Computed values

HSE predicts that a (010)-oriented surface of Y2Ba2O5 (C2/m, No. 12) (8.5 Å thick) has an EA of 0.80 eV.
OFR2 gives a neutral vacancy on the strontium sublattice in InZn3Pd4Sr2 (P-4m2, No. 115) (30-atom supercell, referenced to the pure elements) (remark: doubtful: it includes the strain energy of another functional's geometry) a defect formation enthalpy ΔH_f of 3.45 eV.
r²SCAN predicts that palladium substituting for zinc in chalcopyrite zinc tin arsenide (1/8 substitution) (remark: doubtful) has a ΔE_sub of 1.05 eV.
r²SCAN predicts that Al2Ti4HfC3 (R-3m, No. 166) has a D(E) averaged from about 0.4 eV below to about 0.4 eV above E_F of 0.314 states/eV per atom.